DFT results

BaPd(IO3)4 in P1 by r2SCAN0 -> formation energy from the elements -0.66 eV/atom
Ba₃ThSe₇ (barium thorium selenide) in No. 44 by r²SCAN -> formation energy from the elements -1.92 eV/atom
theta-Al₁₃Fe₄ by revTPSS -> formation energy from the elements -0.29 eV/atom
ScAu2 in I4/mmm by LAK -> cell volume per atom 19.3 Å^3/atom